With r2SCAN+rVV10//rev-vdW-DF2, we obtain for Ta(CH3NCH2)(N(CH3)2) adsorption on Si-terminated TaSi2(10-12) (remark: the same calculation in rev-vdW-DF2 missed its lab check) a formation energy (against Ta(s), CH4(g), NH3(g) and H2(g)) of 2.26 eV.

Calculations on a near-interface As dangling bond back-bonded to one Al, one Ga and one In in Al$_2$O$_3$/As-terminated In$_{0.5}$Ga$_{0.5}$As(001) (1.1 Å into the In0.5Ga0.5As from interface 1, the upper As-terminated (001) face of In0.5Ga0.5As against Al2O3, total charge 0, reaction: As-H → bare As + H in a nearby bond) with r²SCAN (remark: one path at one site in one model; the bonds that change differ from those named; only H's modes are counted; not checked against measurements) yield a zero-point correction to the forward barrier (with hydrogen) of -0.106 eV, a zero-point correction to the forward barrier (with deuterium) of -0.075 eV, a zero-point correction to the reverse barrier (with hydrogen) of -0.095 eV, a zero-point correction to the reverse barrier (with deuterium) of -0.067 eV, a zero-point correction to the reaction energy (with hydrogen) of -0.011 eV and a zero-point correction to the reaction energy (with deuterium) of -0.008 eV.

Calculations on the reaction O-H* + APTES → O-Si(OEt)2(C3H8N)* + EtOH (APTES = (3-aminopropyl)triethoxysilane) on SiOCH model surface of methylated a-SiO2 (2.8 Si-CH3/nm², 1.4 OH/nm²) (lateral cell area 1.45 nm², under 10 Pa of gas) with transition-state theory on HSE06-D3(BJ)//r2SCAN+rVV10 (remark: r2SCAN+rVV10 missed its lab check on sticking probabilities; one patch of a glass that a learned potential made; the slab may have a lower form) yield a Arrhenius activation energy of the reaction from the adsorbed state (250 °C) of 1.27 eV, a log10 of the rate constant of the reaction from the adsorbed state in s⁻¹ (250 °C) of -1.1, a log10 of the reverse rate constant in s⁻¹ (250 °C) of 2.4 and a log10 of the reaction probability per collision (250 °C) of -8.3.

Calculations on the reaction Rh(C2H4)2(acac)(g) → Rh(s) + 2 C2H4(g) + 3/2 C2H2(g) + 2 CO(g) + 2 H2(g) (acac: acetylacetonate) with CCSD(T) with measured sublimation enthalpies yield a reaction enthalpy at 298 K of 4.93 eV.